HgInPSe in #160 by r2SCAN+rVV10 → electric field gradient V_zz at Hg -23.3 ×10²¹ V/m², EFG asymmetry parameter η at the Hg site 0.00, magnitude of the Hg quadrupole coupling constant 218 MHz, Hg NQR frequency ν_NQR (highest line) 109 MHz
Ru3V in #194 by r2SCAN+SOC → MAE/V -0.12 MJ/m³, MAE -0.042 meV per magnetic atom
AgSe6Tl2U2 in #12 by r2SCAN+rVV10 → EFG asymmetry parameter η at the Tl site 0.12
Bi2O6Sr in #193, p-type carriers by HSE06+SOC → S at carrier concentration 1e+18 cm⁻³ and T = 300 K 640 μV K⁻¹, S at carrier concentration 1e+19 cm⁻³ and T = 300 K 442 μV K⁻¹, S at carrier concentration 1e+20 cm⁻³ and T = 300 K 248 μV K⁻¹, S at carrier concentration 1e+21 cm⁻³ and T = 300 K 88 μV K⁻¹
GaMn3Ti4 in #47 by r²SCAN → E_hull 34 meV per atom
F5Fr2Mo in #123 by r2SCAN+SOC → m_L(Mo) with spins along the c direction -0.061 Bohr magnetons, orbital magnetic moment of molybdenum with spins along the a axis -0.070 Bohr magnetons
bixbyite dysprosia, C on the Dy site, crystallographic site 24d, x/a = 0.28, y/b = 0, z/c = 0.25 by r2SCAN with HSE06 band edges (remark: further charges may be stable; 4f levels left out) → charge-state transition level (-/+) referenced to the VBM 3.54 eV, charge-state transition level (-/+) under the CBM 1.94 eV, charge-state transition level (3-/-) referenced to the VBM 5.02 eV, charge-state transition level (3-/-) under the CBM 0.46 eV
Mg2PtSi in #194, electron transport by r2SCAN+SOC (remark: The undoped crystal's own electrons and holes change the coefficient by 10 μV/K or more up to 10²¹ per cm³ at 300 K, up to 10²¹ at 600 K and up to 10²¹ at 900 K, and the second set's often at heavier doping and lower temperature too. Those values, of which some even have their sign reversed, hang on the overlap, and on giving electrons and holes the same relaxation time) → S at carrier concentration 1e+20 cm⁻³ and T = 900 K 2 μV K⁻¹, S at carrier concentration 1e+21 cm⁻³ and T = 900 K 0 μV K⁻¹
HfPt8 in I4/mmm by r²SCAN → electric field gradient V_zz at Hf -2.23 ×10²¹ V/m², magnitude of the Hf quadrupole coupling constant 182 MHz, Hf NQR frequency ν_NQR (highest line) 39.0 MHz
Mg3Pt2Ti in #227 by r²SCAN → electric field gradient V_zz at Pt -3.86 ×10²¹ V/m², EFG asymmetry parameter η at the Pt site 0.00
InMoPt6 in #123 by r2SCAN+SOC → m_L(Mo) with spins along the c direction 0.024 Bohr magnetons, orbital magnetic moment of molybdenum with spins along the a axis 0.027 Bohr magnetons
Al4BaCaO8 in #44 by r²SCAN → powder d_eff 0.43 pm/V, max. d_SHG (all polarizations parallel) 0.53 pm/V
Fe9ScTa2 in #166 by r2SCAN+SOC → orbital magnetic moment of tantalum with spins along the a axis -0.037 Bohr magnetons
As2Ge2Se5 in #164 by HSE06+SOC → thermoelectric power of the undoped crystal parallel to the a axis at 300 K -62 μV K⁻¹, thermoelectric power of the undoped crystal parallel to the a axis at 600 K -21 μV K⁻¹, thermoelectric power of the undoped crystal parallel to the a axis at 900 K -44 μV K⁻¹, Seebeck coefficient along c at zero doping and T = 300 K -265 μV K⁻¹
4H-SiC channel with an a-Ti0.9Zr0.1O2 dielectric by r²SCAN (remark: a learned potential made the glass) → gate dielectric density 3.494 g cm⁻³, high-frequency dielectric constant of the insulator 4.691
La2Pt2Te in #139 by r2SCAN+rVV10 → electric field gradient V_zz at Pt 54.8 ×10²¹ V/m², EFG asymmetry parameter η at the Pt site 0.00
LaYO3(100)/BiOI(001) interface by r2SCAN+rVV10 with HSE06 band edges (remark: this method missed its lab check) → conduction band offset (LaYO3 relative to BiOI) 4.83 eV
amorphous Al0.7Mg0.3O1.35 on GaSb by r²SCAN (remark: a learned potential made the glass; this method failed its lab check) → gate dielectric density 2.900 g cm⁻³, high-frequency dielectric constant of the insulator 2.679
CuS(0001) deposited on HfS2(0001) by r2SCAN+rVV10 (remark: this method failed a lab check: work of separation) → ideal work of separation 0.66 J m⁻²
Br3Cs6I2 in #12 by HSE → theoretical band-gap energy 0.49 eV
MnPt6Sb in #123 by r²SCAN → electric field gradient V_zz at Mn 0.16 ×10²¹ V/m²
CeZn5 in P6/mmm by r²SCAN → average atomic basin volume of cerium from Bader analysis 22.0 Å³, average atomic basin volume of zinc from Bader analysis 16.5 Å³
MnGaSe3 in C2/m by r2SCAN+SOC → m_orb(Mn) for M ∥ [1 0 −0.29] 0.023 Bohr magnetons, m_orb(Mn) for M ∥ [0.24 0 1] 0.019 Bohr magnetons
GdNbO4 in P2/c by r2SCAN+SOC → MAE/V 0.019 MJ/m³, MAE 0.0089 meV per magnetic atom
GaMn in #139 by r²SCAN → θ_CW -2620 K [experimental value: Mn0.50Ga0.50 (alloy): Curie-Weiss temperature = -377 K (673 to 958 K)]
Pb2V2O5(SeO3)2 in P-1, on the r2SCAN structure by G0W0@r2SCAN → theoretical smallest direct band-gap energy E_g,dir 4.06 eV
Lu3O6Sc in #148, Lu self-interstitial, at the allowed chemical potentials that minimize its formation energy by r2SCAN with HSE06 band edges → formation energy at the VBM for charge state +1 -0.64 eV
scheelite-type lutetium orthovanadate, vanadium self-interstitial by r2SCAN with HSE06 band edges → charge-state transition level (-/0) under the CBM 0.46 eV
Rh2O3(II)-type Fe2O3 in Pbcn by r2SCAN+U → energy of the most stable non-altermagnetic spin configuration with respect to the most stable altermagnetic one 22 meV per magnetic atom
Au3Bi4Sm3 in #220, Ba on the Au site by HSE (remark: 4f levels left out) → charge-state transition level (-/+) referenced to the VBM 0.63 eV, charge-state transition level (-/+) under the CBM 0.14 eV
Ba2IrGa2 in R-3m by r2SCAN+rVV10 → average atomic basin volume of barium from Bader analysis 42.5 Å³, average atomic basin volume of iridium from Bader analysis 28.4 Å³, average atomic basin volume of gallium from Bader analysis 20.8 Å³
Al6C3N2 in #166, antisite C on the Al sublattice, 6c position, (x, y, z) = (0, 0, 0.19), growth chemical potentials minimizing the defect's E_form by r2SCAN with HSE06 band edges (remark: further charges may be stable) → formation energy at the VBM for charge state +1 1.86 eV